Calculated properties

Task: estimate the HSE06 hybrid DFT result for a sheet of TiSnTeSSe₂ (remark: doubtful: the step to a band edge, which was taken from another method's bands, may not hold here).
Answer: electron affinity (EA) 5.64 eV

Task: estimate the r²SCAN+rVV10 result for a sheet of GeBi₂Te₄ [R3̄m, no. 166] (2-layer).
Answer: electron affinity (EA) 4.15 eV

Q: What does revPBE give for a sheet of rhombohedral molybdenum disulphide (4-layer) (remark: doubtful)?
A: The electron affinity (EA) is 4.38 eV.
When MoS2 (P63/mmc) is measured, the electron affinity is 4 eV.

Task: estimate the DFT (PBEsol) result for the (112̄0) Sn₂SeTe surface [R3̄m, no. 166] (t_film = 4.3 Å).
Answer: electron affinity (EA) 3.74 eV

Task: estimate the PBE+D3(BJ) result for a sheet of Mo₃S₄Se₂ [Cm, no. 8] (2-layer) (remark: doubtful).
Answer: electron affinity (EA) 4.08 eV

Task: estimate the r2SCAN meta-GGA result for the (100) surface of anatase-type SnO2 [I41/amd] (8.0 Å film).
Answer: electron affinity (EA) 5.01 eV
Measurements on SnO2 (P42/mnm) find an electron affinity of 4.9 eV.

Q: What does DFT (PBE) give for the (112̄0) 15R-zinc sulphide surface (t_film = 5.8 Å)?
A: The electron affinity (EA) is 3.56 eV.
Measurements on ZnS (phase not stated) find an electron affinity of 3.8 eV.

Q: What does DFT (PBEsol) give for the (100) surface of KAlF4 [I-4m2] (11.0 Å film)?
A: The electron affinity (EA) is 2.48 eV.